Task: estimate the WC result for the (1 1 1) AuSn2 surface (Fm-3m) (15.4 Å thick film).
Answer: computed band gap 0.0 eV
In the lab, bulk AuSn2 (Pbca) shows a band gap of 0 eV (a metal, no gap).

Q: What does MACE-MPA-0 (machine-learned potential) give for YLaSiGeO7 (P1)?
A: The shear modulus (Hill average) is 39.01 GPa, the Young's modulus (Hill average) is 104.8 GPa, the highest zone-centre vibration of the computed cell is 890.3 cm⁻¹ and the energy of mixing from YLaSi2O7 and YLaGe2O7 in the C2 structure is 4.768 meV/atom.

Q: What does LDA give for a Hg_S[0] center (next to 4 Zn) in HgZn2S3 (P6_3mc) (36-atom host supercell, chemical potentials taken from the elemental phases) (remark: doubtful: it includes the strain energy of another functional's geometry)?
A: The formation energy is 5.1 eV.

Q: What does PBEsol give for the (0 0 1) tetragonal γ-lithium aluminate surface (4.7 Å thick film)?
A: The electron affinity is 2.6 eV.

Q: What does LDA give for the (0 0 1) C11b molybdenum disilicide surface (15.7 Å thick film) (remark: doubtful: it includes the strain energy of another functional's geometry)?
A: The surface energy is 2.6 J/m².

Task: estimate the HSE06 result for the (11-20) In2AlSbAs2 surface (P3m1) (4.4 Å thick film).
Answer: ionization potential 5.6 eV

Task: estimate the PBE+D3(BJ) result for AuGaTe2 (P3m1) (remark: doubtful).
Answer: mean Fermi velocity 3.607 10⁵ m/s

Q: What does LDA+U give for a freestanding sheet of CuSnO2 (P4mm) (1 monolayer)?
A: The work function is 5.5 eV.